Calculated properties

Q: What does r2SCAN meta-GGA give for Ag1 Ca1 Pt1 Sr1 (Amm2)?
A: The platinum electric field gradient (V_zz) is -11.0 ×10²¹ V/m² and the (V_xx − V_yy)/V_zz at the Pt site is 0.34.

Task: estimate the r2SCAN meta-GGA result for P2 S7 Zn2 (C2).
Answer: Zn RMS displacement per axis at 0 K 0.050 Å, P RMS displacement per axis at 0 K 0.047 Å and S RMS displacement per axis at 0 K 0.055 Å

Q: What does r²SCAN+rVV10 give for Au3 Bi3 Sn1 (R3̄)?
A: The gold electric field gradient (V_zz) is 13.9 ×10²¹ V/m², the (V_xx − V_yy)/V_zz at the Au site is 0.94, the magnitude of e²qQ/h at the Au site is 184 MHz and the frequency of the uppermost Au NQR line is 105 MHz.

Q: What does r2SCAN meta-GGA give for Ba1 Ga2 Ir1 Mg1 (P4/mmm)?
A: The total spin magnetic moment with spin-orbit coupling is 0.58 μB per formula unit.

Task: estimate the r²SCAN + spin-orbit coupling result for vanadium(III) oxybromide (Pmmn).
Answer: magnetic anisotropy energy density 0.044 MJ/m³ and MCA energy 0.015 meV per magnetic atom

Q: What does r2SCAN meta-GGA give for Pt1 Rh1 Ru1 Ta1 (Pmmm)?
A: The (V_xx − V_yy)/V_zz at the Rh site is 0.27, the platinum electric field gradient (V_zz) is 4.98 ×10²¹ V/m² and the (V_xx − V_yy)/V_zz at the Pt site is 0.07.

Task: estimate the r2SCAN meta-GGA result for gold-197 Mössbauer spectra of Au4 Hf3 Sn4 (I4̄2m).
Answer: electric quadrupole splitting at the gold nucleus 0.62 mm/s, gold electric field gradient (V_zz) 5.73 ×10²¹ V/m² and (V_xx − V_yy)/V_zz at the Au site 0.33

Q: What does r²SCAN with HSE06 band edges give for antisite Nb on the Cu sublattice (NbCu) in Cu1 Nb3 O8 (P2₁/c)?
A: The ZPL for capture of a valence-band hole (initial charge state +3) is 1.07 eV.

Q: What does GW (G0W0 from r²SCAN) give for half-Heusler titanium nickel tin?
A: The calculated band-gap energy is 0.62 eV.

Task: estimate the HSE06 + spin-orbit coupling result for SrInAlTe4 (P4/nbm).
Answer: S_a (undoped, 600 K) -541 μV/K and undoped c-axis Seebeck coefficient at 600 K -696 μV/K

Q: What does r2SCAN meta-GGA give for Ni2IrAu (P4/mmm)?
A: The Néel point is 304 K and the highest magnon speed is 16 km s⁻¹.

Task: estimate the r²SCAN with HSE06 band edges result for Nd incorporated on the Ba sublattice (NdBa) in Ba1 C4 Mg3 O12 (R32) (remark: further charges may be stable).
Answer: ZPL for capture of a valence-band hole (initial charge state -1) 5.01 eV